We ran r2SCAN+rVV10 on an otherwise bare NiSi(010) slab (Pnma, with b the smallest lattice parameter) carrying 3.5 Cl adatoms per nm² (cell area 1.13 nm²) (remark: from a provisional projection; the starting surface has a lower form) and found that its mean ICOHP of the intact back bonds to Ni, Si before the modification (surface Si bonded to 1 Cl of the added atoms) is -2.53 eV and its mean ICOHP of the intact back bonds to Ni, Si after the modification (surface Si bonded to 1 Cl of the added atoms) is -2.34 eV.